Computed values

Within GGA-PBEsol, an ordered alloy with B on 1 of 8 Si sites in Si [Fd-3m] (neutral Si7B cell of symmetry P-43m, in shear on (111) along [11-2], other stresses relaxed) is found to have a shear force per unit deformed area at 21% shear strain of 6.64 GPa, a shear force per unit deformed area at 24.5% shear strain of 6.83 GPa, a shear force per unit deformed area at 28% shear strain of 7.10 GPa, a shear force per unit deformed area at 30.3% shear strain of 7.22 GPa, a shear force per unit deformed area at 31.5% shear strain of 7.22 GPa and a shear force per unit deformed area at 33.2% shear strain of 7.00 GPa.

indium phosphide [F-43m, no. 216] (in shear on (111) along [11-2], other stresses relaxed) was studied in GGA-PBEsol, where its shear force per unit deformed area at 21% shear strain equals 3.47 GPa, its shear force per unit deformed area at 24.5% shear strain equals 3.73 GPa, its shear force per unit deformed area at 28% shear strain equals 3.92 GPa, its shear force per unit deformed area at 31.5% shear strain equals 3.98 GPa, its shear force per unit deformed area at 35% shear strain equals 3.93 GPa and its shear force per unit deformed area at 38.5% shear strain equals 3.81 GPa.

tungsten [Im-3m, no. 229] (under a constant hydrostatic pressure of 4 GPa, in shear on (112) along [-1-11], other stresses relaxed, stress and strain counted from the hydrostatic state) was studied in RPBE, where its shear force per unit deformed area at 1.4% shear strain equals 2.18 GPa, its shear force per unit deformed area at 3.5% shear strain equals 5.35 GPa, its shear force per unit deformed area at 7% shear strain equals 10.1 GPa, its shear force per unit deformed area at 10.5% shear strain equals 13.9 GPa, its shear force per unit deformed area at 14% shear strain equals 16.5 GPa and its shear force per unit deformed area at 17.5% shear strain equals 17.4 GPa.

lanthanum oxide [P-3m1, no. 164] (A-type structure, in shear on (10-11) along [-12-10], other stresses relaxed) was studied in RPBE (remark: the indices depend on the axes' setting, which may be turned 180° about c from the usual one), where its shear force per unit deformed area at 38.5% shear strain equals 3.86 GPa, its shear force per unit deformed area at 40.2% shear strain equals 3.79 GPa and its shear force per unit deformed area at 42% shear strain equals 3.66 GPa.